Calculated properties

Q: What does r²SCAN+SOC give for the (0 1 0) surface plane of thallium copper titanium telluride TlCuTiTe3 (P2_1/m) (7.8 Å thick) (remark: doubtful: it includes the strain energy of another functional's geometry)?
A: The surface energy is 0.30 J/m².

Q: What does DFT-LDA give for the (0001) surface plane of magnesium nickel oxide MgNiO3 (R-3) (4.5 Å thick) (remark: doubtful: it includes the strain energy of another functional's geometry)?
A: The surface energy is 1.26 J/m².

Q: What does r²SCAN+D3(BJ) give for intermetallic PdAl3(1 0 0) (Pnma) (6.7 Å thick)?
A: The surface energy is 1.41 J/m².

Q: What does HSE give for intermetallic SrAu2Cu(10-10) (R-3m) (7.7 Å thick) (remark: doubtful: it includes the strain energy of another functional's geometry)?
A: The surface energy is 0.84 J/m².